DFT results

| formula | space group | case | method | remark | result |
|---|---|---|---|---|---|
| MgCdSSe | P3m1 | Al substituting for Mg (next to 4 Se), 1 in 8 | r²SCAN | - | calculated widest gap in the density of states around E_F 2.045 eV; calculated energy of the lowest unoccupied state relative to the highest occupied state 0.000 eV |
| PbTe2(100) surface | I4/mcm | 3.4 Å film | GGA-PBEsol | - | N(E) within ~0.2 eV of E_F 0.866 states/eV per atom |
| Au6MgZr | C2/m | Ta_Zr, 1 in 4 | r²SCAN | - | N(E) within ~0.4 eV of E_F 0.339 states/eV per atom |
| Cu4LaSc(10-10) surface | P6/mmm | 14.6 Å film | HISS | doubtful: it includes the strain energy of another functional's geometry | γ_surf 1.2 J/m2 |